Simulation summary

| Formula | Space group | Case | Method | Result |
|---|---|---|---|---|
| orthorhombic Ti2CuB2 | Cmmm | - | PBEsol+DMFT | largest screened d-shell local moment in the paramagnetic phase 0.096 Bohr magnetons; largest instantaneous d-shell magnetic moment 1.591 Bohr magnetons; effective mass enhancement 1.108 |
| rhombohedral PtNi | R-3m | (11-20) plane strained biaxially by +0.5% | PBEsol+DMFT | largest screened d-shell local moment in the paramagnetic phase 0.537 Bohr magnetons; largest instantaneous d-shell magnetic moment 1.057 Bohr magnetons; effective mass enhancement 2.410 |
| tetragonal NbFeNiGa | I-4m2 | - | PBEsol+DMFT | largest screened d-shell local moment in the paramagnetic phase 0.976 Bohr magnetons; largest instantaneous d-shell magnetic moment 1.909 Bohr magnetons; effective mass enhancement 2.123 |
| CaCo3B | Pm-3m | - | PBEsol+DMFT | largest screened d-shell local moment in the paramagnetic phase 0.675 Bohr magnetons; largest instantaneous d-shell magnetic moment 1.483 Bohr magnetons; effective mass enhancement 2.571 |
| tetragonal Sr2Co2OSe2F2 | I4/mmm | at 12 GPa | PBEsol+DMFT | largest screened d-shell local moment in the paramagnetic phase 0.662 Bohr magnetons; largest instantaneous d-shell magnetic moment 1.482 Bohr magnetons |
| orthorhombic ScNb2Mo | Immm | - | PBEsol+DMFT | largest screened d-shell local moment in the paramagnetic phase 0.124 Bohr magnetons; largest instantaneous d-shell magnetic moment 1.759 Bohr magnetons; effective mass enhancement 1.104 |
| orthorhombic BiCuO4 | Cmmm | +1% equibiaxial strain in (001), other strain components zero | PBEsol+DMFT | largest screened d-shell local moment in the paramagnetic phase 0.335 Bohr magnetons; largest instantaneous d-shell magnetic moment 0.988 Bohr magnetons; effective mass enhancement 1.529 |
| A15 Mo3Sn | - | - | PBEsol+DMFT | largest screened d-shell local moment in the paramagnetic phase 0.070 Bohr magnetons; largest instantaneous d-shell magnetic moment 1.767 Bohr magnetons; effective mass enhancement 1.120 |
| monoclinic CsVS2 | C2/c | under uniaxial strain of -3% in the [010] direction | PBEsol+DMFT | largest screened d-shell local moment in the paramagnetic phase 0.784 Bohr magnetons; largest instantaneous d-shell magnetic moment 1.850 Bohr magnetons; effective mass enhancement 1.985 |
| Y3Ru2In | P4/mmm | - | PBEsol+DMFT | largest screened d-shell local moment in the paramagnetic phase 0.061 Bohr magnetons; largest instantaneous d-shell magnetic moment 1.456 Bohr magnetons; effective mass enhancement 1.069 |
| orthorhombic Nb2AlSiGe | Imm2 | - | PBEsol+DMFT | largest screened d-shell local moment in the paramagnetic phase 0.112 Bohr magnetons; largest instantaneous d-shell magnetic moment 1.743 Bohr magnetons; effective mass enhancement 1.097 |
| monoclinic VSeBr | P2_1/m | at 6 GPa | PBEsol+DMFT | largest screened d-shell local moment in the paramagnetic phase 1.813 Bohr magnetons; largest instantaneous d-shell magnetic moment 2.369 Bohr magnetons |